Compound  Symmetry  Case  observed  Functional  Result
BiMoN3  P4mm  two-dimensional crystal, 1 layer  -  rev-vdW-DF2  energy of cleavage 2.04 J m⁻²
ZnTe  F-43m  -  a = 6.101 Å (zincblende, 298 K), density = 5.636 g/cm³ (cubic, single crystal, 298 K)  PBEsol  a 6.069 Å; D_calc 5.735 g/cc; mean nearest-neighbor separation 2.628 Å; Zn–neighbour distance averaged over the 4 closest atoms 2.628 Å